DFT results

DFT-r2SCAN gives Li2WPd9 (space group P4/mmm) an average DOS within approximately ±0.4 eV of the Fermi level of 0.756 states/eV per atom.
DFT-PBEsol gives substitutional Si on the P site (Si_P) (site 1 of 3) in In7N3P3As (space group Cm) (1 of 6 replaced) (remark: doubtful: it relaxed to a cell whose proportions differ from the given one's by over 8%) an average DOS within approximately ±0.4 eV of the Fermi level of 0.096 states/eV per atom.
OFR2 predicts that substitutional Sn on the Pd site (Sn_Pd) (site 2 of 2) in TiAl3-type VPd3 (1 of 24 replaced) has an average DOS within approximately ±0.4 eV of the Fermi level of 0.816 states/eV per atom, a spin polarisation near the Fermi level of 47.56 %, a total spin magnetic moment of the cell of 9.897 μ_B and a largest on-site spin moment of 1.265 μ_B.
DFT-HSE06 predicts that substitutional Na on the Ca site (Na_Ca) (next to 8 Ge and 4 Pt) in Ca2PtGe3 (space group P6/mmm) (1 of 8 replaced) has an average DOS within approximately ±0.4 eV of the Fermi level of 0.222 states/eV per atom.
BEEF-vdW predicts that Cd substituting for In in BaCu2In (space group R-3m) (1 in 8) has an average DOS within approximately ±0.4 eV of the Fermi level of 0.555 states/eV per atom.
DFT (LDA) predicts that BaSrRu2O6 (space group P63/mmc) has an average DOS within approximately ±0.4 eV of the Fermi level of 0.609 states/eV per atom.
r²SCAN-L predicts that PtCoO2 (space group R-3m) has an average DOS within approximately ±0.4 eV of the Fermi level of 0.220 states/eV per atom.
DFT-r2SCAN predicts that TiPdNiGa (space group F-43m) has an average DOS within approximately ±0.4 eV of the Fermi level of 0.710 states/eV per atom.